Calculated properties

Crystal & Space group & Case & Theory & e²qQ/h of ²⁷Al [MHz] & N↑ − N↓ in the atom's Voronoi cell [electrons] \\
\hline
wurtzite AlN & P6_3mc & Ga–vacancy defect pair (Ga_Al–V_N), charge +2, spin 1/2, about Cs symmetry, nucleus: Al with 4 N at 1.88 to 1.89 Å, 3.13 Å from the atom with the most spin & r²SCAN on HSE06 geometries & 0.75 & 0.002 \\
alpha-Al2O3 & R-3c & La–vacancy defect pair (La_Al–V_O), charge -1, spin 1/2, about C1 symmetry, nucleus: Al with 5 O at 1.82 to 2.06 Å, 2.76 Å from the atom with the most spin & r²SCAN on HSE06 geometries & -11.3 & 0.300 \\